DFT results

When AlN$_{2}$Sc (space group P4/mmm) (+1.2% biaxial strain in the (001) plane) is calculated with GGA-PBEsol (remark: without LO-TO splitting), the highest zone-center phonon is 639 cm-1.
When Al$_{2}$H$_{6}$Ra (space group R3m) is calculated with r²SCAN (remark: doubtful), the hole mass (harmonic mean over directions) is 1.315 m_e.
When Nb$_{2}$O$_{8}$Pb$_{3}$ (space group R$\bar{3}$m) is calculated with GGA-PBEsol, the electron effective mass is 1.45 m_e.
We ran GGA-PBEsol on Bi$_{5}$Ga$_{3}$In$_{2}$ (space group I$\bar{4}$m2) (remark: without LO-TO splitting) and found that its highest zone-center phonon is 180 cm-1.
We ran HSE on Ge$_{4}$Ni$_{2}$VZr (space group P4mm) (remark: doubtful) and found that its volume is 15.1 Å³/atom.
When LiMgY$_{2}$ (space group P4mm) is calculated with r²SCAN, the volume is 27.3 Å³/atom.
We ran optB88-vdW on TiPdAl (space group P63/mmc) and found that its formation energy is -0.69 eV/atom.
We ran GGA-PBEsol on In$_{2}$N$_{3}$Sc (space group P$\bar{3}$m1) (-1.5% biaxial strain in the (0001) plane) and found that its energy relative to the unstrained cell is 7.759 meV/atom and its mean in-plane stress, positive in tension is -6.753 GPa.
When S$_{2}$SeZn$_{3}$ (space group I$\bar{4}$m2) (-1.5% biaxial strain in the (100) plane) is calculated with HSE, the calculated band gap is 2.95 eV.
When NaO$_{8}$SbW$_{2}$ (space group I$\bar{4}$) is calculated with r²SCAN, the electron effective mass is 1.09 m_e.
We ran LDA on Mg$_{2}$O$_{3}$SZr (space group Cm) and found that its electron effective mass is 0.51 m_e.
We ran r²SCAN on CuO$_{4}$Sc$_{2}$ (space group P4/ncc) (remark: not the ground state) and found that its magnetic moment is 0.14 μB/atom.
When HfLaNaO$_{4}$ (space group P4/nmm) is calculated with TASK, the calculated band gap is 4.67 eV.
We ran r²SCAN on Ti4Te3Se (space group C2) (on the lattice of Hf4Te3Se) and found that its mean distance to the nearest neighbour is 2.799 Å and its mean distance from the Ti site to its 6 nearest neighbours is 2.852 Å.
We ran MS1 on Ta4V3 (space group P6/mmm) and found that its density of states within about 0.2 eV of the Fermi level is 0.974 states/eV per atom.
When KNbSe$_{3}$ (space group R$\bar{3}$) is calculated with r2SCAN+D3(BJ) (remark: doubtful), the hole mass (harmonic mean over directions) is 0.527 m_e.